crystal & case & method & remark & energy of the substitutional Pt above the most stable state of Pt there [eV] & energy of the pair of substitutional Pt and a vacancy on Cu sites above the most stable state of Pt there [eV] \\
\hline
Pt diffusion along the Cu(111)/N-terminated WC-type TaN(0001) coincidence interface & domain-matched at 4:3 surface unit cells, 30° twist, TaN carrying strains of -0.6% and -0.6% & PBEsol & the same calculation in r2SCAN missed its lab check; an idealized interface & 0.00 & 0.48 \\